Simulation summary

Formula & Space group & Case & Functional & Remark & Result & experiment \\
\hline
trigonal CoSb₂O₆ & P-31m & (10-10) facet, 9.0 Å thick film & HSE06 & not the ground state & largest single-site spin moment (m_max) 2.780 μ_B & - \\
In2Si2O7 & C2/m & W substituting for Si, 1 in 6 & r2SCAN & doubtful: the result may have an error that comes from the set-up or the analysis & largest single-site spin moment (m_max) 0.795 μ_B & - \\
monoclinic BaSrRu₂Ir₂O₁₂ & C2 & - & HSE06 & doubtful & largest single-site spin moment (m_max) 1.942 μ_B & - \\
scheelite-type ZrSiO₄ & - & antimony on the silicon site (Sb(Si)), substitution level 1/8 & HSE06 & doubtful & largest single-site spin moment (m_max) 0.186 μ_B & - \\
Gd2SCl4 & C2/c & - & r2SCAN & - & largest single-site spin moment (m_max) 6.765 μ_B & - \\
monoclinic Ni₂VPO₇ & Cm & chromium on the nickel site (Cr(Ni)), substitution level 1/6 & PBEsol & doubtful: two programs disagree under PBEsol & largest single-site spin moment (m_max) 2.398 μ_B & - \\
rhombohedral BiFeO₃ & R3c & - & rev-vdW-DF2 & - & largest single-site spin moment (m_max) 3.618 μ_B & ordered moment 3.75 μB (R3c, for Fe) \\
wolframite-type NiMoO₄ & - & tantalum on the molybdenum site (Ta(Mo)), substitution level 1/4 & Hartree-Fock & - & largest single-site spin moment (m_max) 1.871 μ_B & - \\
Tl2CrF6 & P-3m1 & (10-11) surface, 10.4 Å film & HSE06 & - & largest single-site spin moment (m_max) 1.757 μ_B & - \\
monoclinic GdP₅ & P2₁/m & (001) facet, 5.2 Å thick film & HSE06 & - & largest single-site spin moment (m_max) 6.901 μ_B & - \\
TlCrVI6 & P312 & (11-20) surface, 3.5 Å film & LDA & - & largest single-site spin moment (m_max) 3.724 μ_B & - \\
rhombohedral CoOsF₆ & R-3 & - & PBEsol+SOC & - & largest single-site spin moment (m_max) 2.643 μ_B; maximum absolute m_orb over all atomic sites 0.272 μ_B & - \\